crystal  functional  remark  result
isolated Cu atom adsorbed at the B-type ledge of Rh(111) (triangular microfacet geometry)  transition-state theory on PBEsol  the same calculation in r2SCAN+rVV10 missed its lab check on barriers; only a scale, as the barrier is under 3 kT  rate per path of hopping on the terrace (250 °C) 1.1e+11 s⁻¹; rate per path of hopping on the terrace (400 °C) 2.1e+11 s⁻¹
single Ag adatom at a B-type step on Ag(111)  transition-state theory on RPBE with r²SCAN+rVV10's prefactor  the same calculation in r2SCAN+rVV10 missed its lab check on barriers; only a scale, as the barrier is under 3 kT  rate per path of hopping on the terrace (25 °C) 1.5e+11 s⁻¹; rate per path of hopping on the terrace (100 °C) 2.3e+11 s⁻¹; rate per path of hopping on the terrace (250 °C) 3.9e+11 s⁻¹; rate per path of hopping on the terrace (400 °C) 5.1e+11 s⁻¹
single ruthenium adatom at the Al-substituted A step (square microfacet) of Ru(0001), Al in every third edge site  transition-state theory on PBEsol  the same calculation in r2SCAN+rVV10 missed its lab check on barriers; the added element's arrangement is assumed  rate per path of hopping on the terrace (25 °C) 0.12 s⁻¹; rate per path of hopping on the terrace (100 °C) 61 s⁻¹; rate per path of hopping on the terrace (250 °C) 73000 s⁻¹; rate per path of hopping on the terrace (400 °C) 3.7e+06 s⁻¹
single Co adatom at an A step (with a square microfacet) of Cu(111)  transition-state theory on r²SCAN+rVV10  this method missed its lab check on barriers; only a scale, as the barrier is under 3 kT  rate per path of hopping on the terrace (25 °C) 3.3e+11 s⁻¹; rate per path of hopping on the terrace (100 °C) 4.5e+11 s⁻¹; rate per path of hopping on the terrace (250 °C) 6.5e+11 s⁻¹; rate per path of hopping on the terrace (400 °C) 8e+11 s⁻¹
isolated Al atom adsorbed at the B-type ledge of Co(0001) (triangular microfacet geometry)  transition-state theory on RPBE  the same calculation in r2SCAN+rVV10 missed its lab check on barriers; only a scale, as the barrier is under 3 kT  rate per path of hopping on the terrace (25 °C) 3.3e+11 s⁻¹; rate per path of hopping on the terrace (100 °C) 4.8e+11 s⁻¹; rate per path of hopping on the terrace (250 °C) 7.4e+11 s⁻¹; rate per path of hopping on the terrace (400 °C) 9.5e+11 s⁻¹
lone molybdenum adatom at a close-packed step on Mo(110) whose edge has tin in every second site  transition-state theory on RPBE with r²SCAN+rVV10's prefactor  the same calculation in r2SCAN+rVV10 missed its lab check on barriers; the adatom is metastable, as it's lower once it enters or rearranges the surface; the added element's arrangement is assumed  rate per path of hopping on the terrace (25 °C) 800 s⁻¹; rate per path of hopping on the terrace (100 °C) 62000 s⁻¹; rate per path of hopping on the terrace (250 °C) 8.9e+06 s⁻¹; rate per path of hopping on the terrace (400 °C) 1.4e+08 s⁻¹
a single Ir adatom at a B step (with a triangular microfacet), with Si in every second site of its edge, of Ir(111)  transition-state theory on r²SCAN+rVV10  this method missed its lab check on barriers; the adatom is metastable, as it's lower once it enters or rearranges the surface; the added element's arrangement is assumed  rate per path of hopping on the terrace (25 °C) 2.1e+06 s⁻¹; rate per path of hopping on the terrace (100 °C) 3.6e+07 s⁻¹; rate per path of hopping on the terrace (250 °C) 9.1e+08 s⁻¹; rate per path of hopping on the terrace (400 °C) 5.5e+09 s⁻¹
single Ni adatom at a B-type step on Ni(111)  transition-state theory on r²SCAN+rVV10 with RPBE's prefactor  this method missed its lab check on barriers; only a scale, as the barrier is under 3 kT  rate per path of hopping on the terrace (100 °C) 1.7e+11 s⁻¹; rate per path of hopping on the terrace (250 °C) 3.6e+11 s⁻¹; rate per path of hopping on the terrace (400 °C) 5.4e+11 s⁻¹
single Al adatom at an Si-substituted B-type step of Al(111), with every second edge atom replaced by Si  transition-state theory on PBEsol with r²SCAN+rVV10's prefactor  the same calculation in r2SCAN+rVV10 missed its lab check on barriers; the added element's arrangement is assumed  rate per path of hopping on the terrace (25 °C) 7.4e+10 s⁻¹; rate per path of hopping on the terrace (100 °C) 1.7e+11 s⁻¹